Simulation summary

| formula | space group | method | result |
|---|---|---|---|
| Ni3Rh3Pt2 | Pmmm, No. 47 | r²SCAN+SOC | m_orb(Pt) for M ∥ a 0.068 μ_B; m_orb(Pt) for M ∥ c 0.102 μ_B |
| ScCo12B6 | R-3m | r²SCAN+SOC | m_orb(Sc) for M ∥ a -0.008 μ_B |
| VCrGa | I4mm, No. 107 | r²SCAN+SOC | m_orb(Cr) for M ∥ c -0.011 μ_B; m_orb(Cr) for M ∥ a -0.007 μ_B |
| CrRh4Ga3 | R-3m, No. 166 | r²SCAN+SOC | orbital magnetic moment of chromium with spins along [0.50 1 0.39] 0.019 μ_B; orbital magnetic moment of chromium with spins along [0.50 1 −0.08] 0.021 μ_B |
| LaMnC | P4/nmm | r²SCAN+SOC | m_orb(Mn) for M ∥ c 0.017 μ_B; m_orb(Mn) for M ∥ a 0.015 μ_B |
| NbMnPd6 | P4/mmm, No. 123 | r²SCAN+SOC | m_orb(Mn) for M ∥ c 0.014 μ_B; m_orb(Mn) for M ∥ a 0.013 μ_B |
| ZrV2Mn3 | P4/mmm, No. 123 | r²SCAN+SOC | m_orb(Zr) for M ∥ c -0.029 μ_B; m_orb(Zr) for M ∥ a -0.019 μ_B |
| Pd9PtAu2 | P4/mmm, No. 123 | r²SCAN+SOC | m_orb(Pt) for M ∥ c 0.207 μ_B; orbital moment μL of Pt with magnetisation parallel to [110] 0.253 μ_B; orbital moment μL of Au with magnetisation parallel to [110] 0.025 μ_B |